DFT results

When Zn2SeTe in Pmn2_1 is calculated with optB88-vdW, the E_form is -0.48 eV atom⁻¹. When MgSn2Br6 in P-31m is calculated with DFT (LDA), the E_form is -1.22 eV atom⁻¹. We ran DFT-PBE on Cu2InGaO4 in P-6m2 (superlattice with a 2 + 2 repeat) and found that its E_form is -1.19 eV atom⁻¹. When PbSnSSe in P4/mmm is calculated with DFT-PBE, the E_form is -0.47 eV atom⁻¹. We ran PET-MAD-S 1.6 (machine-learned potential) on AlInGaP2As in Pmm2 (superlattice with a 1 + 1 repeat) and found that its E_form is -0.51 eV atom⁻¹. When LaNi2Ge2 in I4/mmm is calculated with DFT (LDA) (remark: doubtful: it includes the strain energy of another functional's geometry), the E_form is -0.71 eV atom⁻¹. We ran DFT-PBEsol on Ni2GeSi in P2_1 (remark: doubtful: it includes the strain energy of another functional's geometry) and found that its E_form is -0.32 eV atom⁻¹. Experiment gives ZrSi (Pnma) a formation enthalpy of -37 kcal/mol (FeB type, 298 K). We ran WC on alpha-ZrSi in Pnma (remark: doubtful: it includes the strain energy of another functional's geometry) and found that its E_form is -1.01 eV atom⁻¹.